{"formula": "CoSi2(001)/Pca2_1-Hf0.5Zr0.5O2(001)/CoSi2(001) junction in short circuit with Si termination of both electrodes", "case": "8 cation planes thick, ordered alloy, fluorite-type CoSi2 strained to fit the film, abrupt single-domain model, polarization counted from cubic fluorite, with 1/2 F added for each outermost cation at its top interface, polarized away from the top interface", "xc": "TASK on r2SCAN+rVV10 geometries", "remark": "not checked against measurements; the electrode is strained by up to 5.1%; an electrode reconstructed", "E⊥ in the film (normal to the film plane, negative if opposing P) [MV/cm]": 0.0}